As4SeS3Br4 [Cm] was studied in HSE06+D3 (remark: doubtful: the cell and its end members may not have kept one structure), where its energy of mixing from AsSBr and AsSeBr in the P21/m structure equals -12.11 meV/atom. As2SeSBr2 [Pm] was studied in PET-OMat-S+D3(BJ) (machine-learned potential), where its energy of mixing from AsSBr and AsSeBr in the P21/m structure equals 2.411 meV/atom. Within HSE06+D3, As4Se3SBr4 [Cm, #8] is found to have an energy of mixing from AsSBr and AsSeBr in the P21/m structure of -1.200 meV/atom.